DFT results

## CdSn9Sb2O24 (space group P2)
r2SCAN results
V/N: 12 A^3/atom

## In₂GaS₃ (space group Cm)
HSE06 results
ΔEf: -0.7 eV atom⁻¹

## Rb₂CaNiH₆ (space group Fm-3m)
r2SCAN results
D_calc: 3.30 g/cm³
energy above the convex hull of competing phases: 139 meV atom⁻¹
cohesive energy (E_coh): 2.48 eV atom⁻¹

## In2SbTe2 (space group I4/mmm)
r2SCAN results
smallest principal value of ħω_p: 4.47 eV
ratio of the second-largest to the largest principal plasma energy: 1

## CsBeInF₄ (space group Pnma)
r²SCAN+rVV10 results
D_calc: 4.56 g/cm³
energy above the convex hull of competing phases: 65 meV atom⁻¹
cohesive energy (E_coh): 4.48 eV atom⁻¹

## Li₄ZnP₂ (space group R3m)
a learned potential, at 300 K with vibrations, on a structure that the potential relaxed and DFT didn't results
finite-temperature volume V at room temperature (MLIP, vibrations included): 14.80 A^3/atom

## HoCu3Cl6 (space group P31m)
r2SCAN results
ΔEf: -1.4 eV atom⁻¹

## La₃FeN₄ (space group Pmmm)
r2SCAN results
maximum local magnetic moment: 2.33 Bohr magnetons
saturation magnetization: 0.00 T
unsigned degree of spin polarisation at EF: 0.0 %
ferromagnetic stabilization energy relative to the lowest competing magnetic order: -161 meV per magnetic atom

## MgIrCuSn (space group F-43m), wavelength: 740, thickness: 10
r²SCAN+rVV10, from the optical spectrum results
free-carrier plasma energy: 6.84 eV

## BaY₂Si₂O₇F₂ (space group P-1)
HSE06 results
calculated band-gap energy: 7.0 eV

## Cu₃VTe₂S₂ (space group Cmm2)
r2SCAN results
remark: without LO-TO splitting
highest phonon wavenumber at q = 0 (without LO–TO splitting): 433 cm-1

## ScTcB₂ (space group I4₁md)
r2SCAN results
D_calc: 6.25 g/cm³
energy above the convex hull of competing phases: 53 meV atom⁻¹
cohesive energy (E_coh): 6.36 eV atom⁻¹